CaTiO3 (space group Pnma) / DFT-LDA / heat of formation -3.54 eV per atom; vs observed: formation enthalpy -397.4 kcal/mol
AsLa₂Te (space group R3̄m, No. 166) / r²SCAN / total magnetic moment per atom 0.00 μ_B/atom
BrSbSe (space group Pnma, No. 62) / vdW-DF-cx / total magnetic moment per atom 0.00 μ_B/atom
SrCu2GeSe4 (space group Ama2) / r²SCAN / ρ 5.24 g/cm^3 / energy relative to competing phases 12 meV atom⁻¹ / E_coh 3.76 eV per atom; vs observed: density 5.279 g/cm³ (orthorhombic, single crystal, from X-ray cell)